Calculated properties

[r2SCAN] orthorhombic TaAg2LiSe4 in Ima2: density = 5.499 g/cm³, mean distance to the nearest neighbour = 2.457 Å, lattice constant a = 8.361 Å, lattice constant b = 8.262 Å, lattice constant c = 12.58 Å